According to DFT (PBEsol), a sheet of Bi₂SnTe₄ has an enthalpy of formation of -0.22 eV atom⁻¹.
At the PBEsol0 level, wurtzite aluminum nitride shows a computed E_gap of 6.34 eV. Experiment gives it a band gap of 6.2 eV (2H, direct).
According to DFT (r2SCAN), Hf₂CaO₅ (#63) has an atomic volume of 14.4 Å³/atom.
At the PBEsol+D3(BJ) level, tellurium (#154) shows an atomic volume of 30.3 Å³/atom.